First-principles data

Within r2SCAN, Li5H4F in R3m is found to have a d_h of 5.1 pC/N, a lowest eigenvalue of the piezoelectric strain tensor d_3jk (field along polar axis 3) of -11.6 pC/N, a maximum shear piezoelectric coefficient of 33.5 pC/N and a k²_max (thickness-shear mode) of 26.6 %.
BeCu2Li3 in Pmm2 was studied in r2SCAN, where its ρ_calc equals 3.27 g/cm^3, its E_hull (compound itself excluded from the hull) equals 127 meV atom⁻¹, its energy of cohesion equals 2.65 eV atom⁻¹ and its total DOS at the Fermi energy equals 0.25 per eV per atom.
Al2O8PV in P1 was studied in r2SCAN, where its magnetization M equals 0.0 μB per atom.
Within r2SCAN, B2Rh3Sc in R-3m is found to have a mean atomic volume of 12 Å3/atom.
Within r2SCAN+rVV10, LaRbS2 in R-3m is found to have a ρ_calc of 3.95 g/cm^3, an E_hull (compound itself excluded from the hull) of -144 meV atom⁻¹ and an energy of cohesion of 4.99 eV atom⁻¹.
AlC2Sc2Zr in P63/mmc (wavelength: 633, thickness: 10) was studied in PBEsol, from the optical spectrum, where its plasma frequency of the conduction electrons equals 4.01 eV.
K2O8RbScV2 in P-3m1 was studied in r2SCAN, of the electrons alone, at long wavelengths, where its refractive index equals 1.834 and its birefringence equals 0.035.
Within Boltzmann equation in PET-MAD, on a structure that the potential relaxed and DFT didn't, BaO6Sr2Te in P21/c (temperature: 300) is found to have a Tr(κ_L)/3 at 300 K (BTE, ML interatomic potential) of 1.15 W/(m·K), a largest principal value of the lattice thermal conductivity tensor at 300 K (machine learning interatomic potential, phonon BTE) of 1.19 W/(m·K), a lattice thermal conductivity along the least conductive direction at 300 K (BTE, machine-learned potential) of 1.10 W/(m·K), a ratio of maximum to minimum directional lattice thermal conductivity at 300 K from the Boltzmann transport equation with a machine learning interatomic potential of 1.08, a mean phonon thermal conductivity κ_ph at 300 K for isotopically pure material (Boltzmann transport, machine-learned force field) of 1.16 W/(m·K) and an average fractional linewidth Γ/ω at T = 300 K from the phonon BTE with an ML potential of 3.3 %.
Within phonons alone in r2SCAN, at 300 K, ScRhPd4H4 in Cmmm is found to have a r2SCAN electron mean free path at 300 K of 4.2 nm.
Within r2SCAN+rVV10, Y3HgInCl12 in C2/m is found to have an E_form of -2.2 eV atom⁻¹.
S2Sn2Ta in R-3m was studied in vdW-DF-cx, where its ρ_calc equals 7.27 g/cm^3 and its total DOS at the Fermi energy equals 0.617 per eV per atom.
Within derived from r2SCAN+U and from harmonic phonons (PBEsol), CoGd2NiO6 in R-3 is found to have a harmonic volumetric lattice heat capacity C_V/V at 298 K (PBEsol) of 3.10 MJ/(m³·K).
Within HSE06+D3, AsBr6Y in R3 is found to have a magnetization M of 0.0 μB per atom.
Na2NbO6Sb in P21/c was studied in G₀W₀@r2SCAN (with r2SCAN's spin-orbit coupling added), where its smallest direct bandgap in single-shot GW (G₀W₀) with spin–orbit effects equals 4.84 eV and its calculated offset of the smallest direct gap above the band gap in G0W0 with SOC equals 0.02 eV.
Within r2SCAN+rVV10, ordered LiBa0.5Sr0.5Sb in P63/mmc is found to have an average electron effective mass of 0.69 m₀.
Within r2SCAN+D4, LiICl2 in R-3m is found to have a lowest optic-mode frequency ω_opt,min of 75 cm⁻¹, a maximum zone-center phonon frequency with LO-TO splitting of 312 cm⁻¹, a summed width of the hyperbolic frequency windows of 91 cm⁻¹ and a wavenumber of the lowest infrared-active vibration of 89 cm⁻¹.
lutetium oxyiodide in C2/m was studied in r2SCAN, of the electrons alone, where its birefringence equals 0.162 and its refractive index equals 2.019.
Within r2SCAN, Ba2Ni in Pa-3 is found to have a calculated E_g of 0.0 eV.
Within HSE06, MgO6Sn2Sr in R3 is found to have a calculated lowest direct bandgap of 4.31 eV.
Within r2SCAN+rVV10, Cs2HfO3 in Cmcm is found to have a magnetization M of 0.0 μB per atom.
MgIr3Al2 in Cmmm was studied in r2SCAN, where its ρ_calc equals 13.21 g/cm^3, its E_hull (compound itself excluded from the hull) equals -4 meV atom⁻¹, its energy of cohesion equals 5.94 eV atom⁻¹ and its total DOS at the Fermi energy equals 0.17 per eV per atom.
Y6B7F6 in Amm2 (compare: mixture) was studied in PBEsol against the same mixture, where its PBEsol energy relative to the mixture of competing phases equals 81 meV atom⁻¹.
LuTiNbO6 in Cm was studied in HSE06, where its high-frequency dielectric constant ε_∞ equals 4.24, its wavenumber of the lowest optical phonon at the Γ point equals 94 cm⁻¹ and its maximum zone-center phonon frequency with LO-TO splitting equals 877 cm⁻¹.
GaLiMgO6Te in R3 was studied in r2SCAN, where its average electron effective mass equals 0.44 m₀.
Within r2SCAN with spin-orbit coupling, RbSb2 in C2/m is found to have a band gap calculated with r2SCAN including spin-orbit coupling of 0.60 eV and a topological E_g (r2SCAN) of 0.00 eV.
Ag2HgSnS4 in I-42m was studied in r2SCAN, where its mean atomic volume equals 25 Å3/atom.
HfSSc2Se3 in Amm2 was studied in r2SCAN+rVV10, where its solar absorptance of a flat surface equals 61 %, its −Re(ε)/Im(ε) at a wavelength of 633 nm equals 0.00, its 633 nm reflectivity equals 11 %, its daylight transmittance at a film thickness of 200 nm equals 9 % and its difference in %R between polarizations (λ = 633 nm) equals 5 points.
CaLi6O6Pb2 in R-3 was studied in r2SCAN, averaged at 300 K, where its mean hole effective mass m_h* equals 5.18 m₀.
LiNbO3-type ZnTiO3 in R3c was studied in r2SCAN, where its isotopically pure average lattice thermal conductivity at 300 K (r2SCAN, BTE) equals 5.35 W/(m·K) and its four-phonon scattering fraction for heat-carrying modes at 300 K from the Boltzmann transport equation with r2SCAN equals 11 %.
Within r2SCAN+rVV10, O4SnTi in C2/m is found to have an E_form of -2.6 eV atom⁻¹.
Within HSE06, zavaritskite (bismuth oxyfluoride) (remark: without LO-TO splitting) is found to have a highest-frequency Γ mode without LO–TO splitting of 546 cm⁻¹.
Within r2SCAN, B5Pt4Tc3 in P-6m2 is found to have a mean atomic volume of 11 Å3/atom.